crystal	symmetry	case	functional	remark	boron-11 hyperfine tensor eigenvalue closest to zero [MHz]	boron-11 HFC principal value (second largest in magnitude) [MHz]	¹¹B hyperfine tensor eigenvalue of largest magnitude [MHz]	core spin-polarisation contribution to the ¹¹B Fermi contact term [MHz]
hexagonal boron nitride	-	C–N defect pair (CB–NB), at the measured lattice, charge 0, spin 1/2, about C1 symmetry, nucleus: B with 3 N at 1.46 to 1.48 Å, 2.5 Å from the atom with the most spin	HSE06 hybrid DFT	in a test radical the isotropic part was over 25% off the all-electron value	9.03	11.7	19.6	-4.37
beta-Si3N4	P63/m	B on Si's site next to Si on N's site, charge +1, spin 1/2, on the N site with 3 Si at a mean 1.73 Å, about C1 symmetry, nucleus: B with 3 N at 1.51 to 1.55 Å and 1 Si at 2.17 Å, part of the defect, 2.17 Å from the atom with the most spin	HSE06 hybrid DFT	in a test radical the isotropic part was over 25% off the all-electron value	-13.7	-14.2	17.5	-10.6